First-principles data

Formula & Case & Theory & Remark & Film–electrode spacing, measured from the outermost cations to the first electrode plane [Å] & First-layer buckling of the electrode [Å] & σ$_{Bader}$ (electrode half next to the interface) [e/nm²] & Average Bader charge of the film's outermost O atoms [e] & Maximum height of the film's O atoms above its outermost cation plane [Å] \\
\hline
polar orthorhombic Hf$_{0.5}$Zr$_{0.5}$O$_{2}$(111) thin film (space group Pca2_1) with rhodium (111) top and bottom electrodes shorted together & 6 cation planes thick, ordered alloy, fcc Rh strained to fit the film, abrupt single-domain model, polarization counted from cubic fluorite, with 1/2 O added for each outermost cation at its top interface, polarized away from the top interface, at the interface that the polarization points away from & r²SCAN+rVV10 & not checked against measurements & 3.15 & 0.27 & 4.40 & -1.14 & 2.07 \\